DFT results

| Formula | System | Theory | Remark | Result |
|---|---|---|---|---|
| PH$_3$_ads → PH$_2$_ads + H_ads on aluminum-terminated theta-phase CuAl$_2$(001) | - | RPBE//rev-vdW-DF2 | not checked against measurements | reaction energy at infinite separation of the adsorbed species -0.42 eV |
| amorphous In-Ga-Zn oxide (In:Ga:Zn = 1:4:1) | Ga atom (bonded to 4 O and 1 H; to 4 O without the defect; 1.55 Å from the defect) at an O vacancy holding two H (charge +2; as one H on metal and a hydroxyl; the missing O was bonded to 1 In and 2 Ga; nearest metals Ga at 1.6 Å, Ga at 2.0 Å, In at 2.6 Å, Ga at 3.2 Å and Ga at 3.3 Å) | LAK on r²SCAN geometries | such values missed their lab check; a learned potential made the glass | nuclear quadrupole coupling constant C_Q of ⁷¹Ga 16.1 MHz |
| aluminum nitride | point defect Ge$_{N}$, total spin moment of 2 μB in the +3 charge state and 3 μB in the +2 charge state | HISS | one charge is never the lowest (negative U); a lower electronic state was found; one vibration describes it poorly; such values missed their lab check | S$_{HR}$ in charge state +3, from the geometry of charge state +2 27; effective harmonic phonon energy of the q = +3 potential energy curve in the +3/+2 configuration coordinate diagram 40 meV; S$_{HR}$ in charge state +2, from the geometry of charge state +3 54; effective harmonic phonon energy of the q = +2 potential energy curve in the +3/+2 configuration coordinate diagram 51 meV; emission linewidth at 0 K for electron capture by the +3 charge state 0.51 eV |
| SiO$_2$(101) (α-cristobalite, OSiMe3: 2.4 nm⁻², OH: 2.4 nm⁻²) | surface Si atom (bonded to O and 2 C, and to Cl of the adsorbate; 1.4 Å below the adsorbate-free surface's top heavy atom) beside reacted BCl3 (split into CH3BCl2 (with CH3 from the slab, with no bond to the surface) and Cl (on Si)), coverage = 0.61/nm2 | HSE06 ΔSCF on r²SCAN+rVV10 geometries | its lab check passed, but had no case like this; one of several forms of this termination; other products may be lower | binding energy E$_b$ of the silicon 2p3/2 level with respect to the vacuum level of the surface without adsorbates (calibrated to one measured line) 106.71 eV; Si 2p3/2 relative binding energy (substrate line set to zero) -1.16 eV |